First-principles data

Task: estimate the hybrid DFT (HSE06) result for a sheet of In4TeSe2S.
Answer: conduction band minimum below the vacuum level 4.14 eV

Q: What does DFT-PBEsol give for a (11-20) slab of Nb4B2SnGe (P-6m2) (film thickness 6.5 Å)?
A: The surface energy γ is 2.71 J/m^2.

Task: estimate the SG4 result for a (11-20) slab of NiBiTe (P3m1) (film thickness 16.0 Å).
Answer: D(E) averaged from about 0.2 eV below to about 0.2 eV above E_F 0.481 states/eV per atom

Q: What does DFT (r2SCAN) give for a substitutional chlorine impurity at the sulfur site in Zn4O3S (I-42m) (1/4 substitution)?
A: The length of lattice vector a is 4.812 Å, the unit-cell edge length c is 9.423 Å, the mean dopant-site bond length (CN = 4) is 2.433 Å and the ΔV/V (per-atom volumes) is 1.216 %.

Q: What does hybrid DFT (HSE06) give for Cu3BiSe4 (Pmm2)?
A: The D(E) averaged from about 0.4 eV below to about 0.4 eV above E_F is 0.436 states/eV per atom.

Task: estimate the hybrid DFT (HSE06) result for a substitutional antimony impurity at the sulfur site (next to 3 Cu and 1 Ge) in copper germanium sulphide (Imm2) (1/15 substitution).
Answer: energy of substitution 2.36 eV

Q: What does DFT (r2SCAN) give for a substitutional selenium impurity at the tellurium site (site 3 of 7) in Cd5Hg2Te7 (Cm) (1/21 substitution)?
A: The energy of substitution is -0.24 eV.

Q: What does DFT-PBEsol give for a (001) slab of strontium selenite (P21/m) (film thickness 6.2 Å)?
A: The computed smallest valence-to-conduction band gap at the same k-point is 4.547 eV.

Q: What does PET-MAD-S 1.6 (machine-learned potential) give for Sr3AgIn (Cmcm)?
A: The bulk modulus B_0 is 23 GPa.

Task: estimate the r2SCAN+SOC result for HfWTi3C5 (R3m).
Answer: D(E) averaged from about 0.4 eV below to about 0.4 eV above E_F 0.230 states/eV per atom

Task: estimate the DFT (r2SCAN) result for a neutral Ba vacancy in BaSn2O3 (Pnna) (24-atom cell).
Answer: average displacement of first-nearest-neighbor atoms away from the defect site 0.213 Å and maximum host-atom displacement 0.597 Å

Q: What does PET-MAD-S 1.6 (machine-learned potential) give for IrRhGe4 (I41/amd)?
A: The average volume per atom is 17.1 A^3/atom.

Q: What does DD-RSH-CAM give for a substitutional tin impurity at the silicon site in 2H-carborundum (1/24 substitution)?
A: The computed maximum gap around the Fermi energy is 3.447 eV and the computed gap between the highest occupied and lowest unoccupied levels is 3.447 eV.
When undoped SiC (2H, P63mc) is measured, the band gap is 3.2 eV.

Task: estimate the vdW-DF3-opt2 result for a (10-10) slab of Ti6CuGa2 (P-62m) (film thickness 18.8 Å).
Answer: computed band gap 0.00 eV

Q: What does DFT (r2SCAN) give for ZnRu15Si16 (Fm-3m)?
A: The length of lattice vector a is 11.68 Å.

Q: What does HSEsol give for a nanosheet of HfVS2Se2 (Cm) (1L) (remark: doubtful)?
A: The work function is 6.22 eV.

Q: What does rSCAN give for Si6CSn3Ge2 (C2)?
A: The D(E) averaged from about 0.4 eV below to about 0.4 eV above E_F is 0.064 states/eV per atom.

Task: estimate the HISS result for a nanosheet of GaSF.
Answer: conduction band minimum below the vacuum level 4.13 eV

Q: What does r2SCAN+D4 give for Zn8Se3Te5 (Cm)?
A: The computed maximum gap around the Fermi energy is 1.178 eV and the computed gap between the highest occupied and lowest unoccupied levels is 1.178 eV.

Task: estimate the DFT (LDA) result for MoPt2SeS4Te (P1) (remark: doubtful: it includes the strain energy of another functional's geometry).
Answer: ΔE_mix vs. Cm MoPt2Se5Te and Cm MoPt2S5Te -5.733 meV per atom

Q: What does hybrid DFT (HSE06) give for a (110) slab of YZr2Ga (Cmcm) (film thickness 8.3 Å) (remark: doubtful: it includes the strain energy of another functional's geometry)?
A: The surface energy γ is 1.56 J/m^2.

Task: estimate the DFT (r2SCAN) result for a neutral germanium vacancy (site 3 of 3) in Sn2Ge3SSe4 (Cm) (30-atom supercell, referenced to the pure elements) (remark: doubtful: it relaxed to a cell whose proportions differ from the given one's by over 8%).
Answer: formation energy E_f 0.23 eV

Q: What does LAK give for MgSbSe2Br (C2/m)?
A: The hole effective mass (harmonic mean over directions) is 1.791 m0.

Task: estimate the HSE06+D3(BJ) result for a nanosheet of Nb3SBr7 (P3m1) (thickness of 3 layers) (remark: doubtful: the run may have ended in a false, metastable or unconverged electronic or spin state).
Answer: computed band gap 0.20 eV

Task: estimate the DFT (LDA) result for a substitutional phosphorus impurity at the oxygen site (next to 3 Mg and 1 Zn) in MgZnO2 (Pmc21) (1/16 substitution) (remark: doubtful: it includes the strain energy of another functional's geometry).
Answer: energy of substitution 7.70 eV

Task: estimate the hybrid DFT (HSE06) result for ScTi7Ni4 (Imma) (middle pair).
Answer: D(E) averaged from about 0.4 eV below to about 0.4 eV above E_F 0.572 states/eV per atom

Task: estimate the r2SCAN+SOC result for Y2Pt4NiAl3 (P-4m2).
Answer: D(E) averaged from about 0.4 eV below to about 0.4 eV above E_F 0.543 states/eV per atom

Task: estimate the MS-B86bl result for a nanosheet of Pt2Se3Te (P21/m) (thickness of 3 layers).
Answer: work function 4.69 eV

Q: What does BEEF-vdW give for a (100) slab of MnPt2Cu6 (C2/m) (film thickness 21.0 Å) (remark: not the ground state)?
A: The net magnetic moment μ is 0.44 Bohr magnetons per atom.

Task: estimate the hybrid DFT (HSE06) result for the (110) surface of Mg4Pd5Au (P4/mmm) (9.1 Å film) (remark: doubtful).
Answer: D(E) averaged from about 0.2 eV below to about 0.2 eV above E_F 0.313 states/eV per atom

Task: estimate the hybrid DFT (HSE06) result for a neutral silver-on-copper antisite defect (site 2 of 3) in AgCu3Zn4 (P4/mmm) (32-atom supercell, referenced to the pure elements) (remark: doubtful: it includes the strain energy of another functional's geometry).
Answer: formation energy E_f 0.28 eV

Q: What does r2SCAN+SOC give for a (110) slab of Y3Cu4Si2 (C2/m) (film thickness 7.6 Å)?
A: The computed band gap is 0.00 eV.